Computed values

| compound | case | functional | remark | EB(Zn 2p) − ⟨EB(Zn 2p, defect-free film)⟩ [eV] |
|---|---|---|---|---|
| underdense amorphous InGaZnO4 of density 5.53 g/cm³ | Zn atom (neighbours O at 1.92, 1.96 and 2.15 Å; H at 1.61 Å; nearest metal Zn at 2.83 Å; 1.61 Å from the defect) at interstitial H (charge -1; as H on metal; nearest metals Zn at 1.6 Å, Zn at 1.7 Å, Zn at 2.9 Å, Zn at 3.1 Å and In at 3.3 Å) | LAK ΔSCF on r2SCAN geometries | not checked against measurements; a learned potential made the glass; usually not the lowest form at this charge; without the cell's charged background, about 0.2 eV higher per unit of positive charge | -0.41 |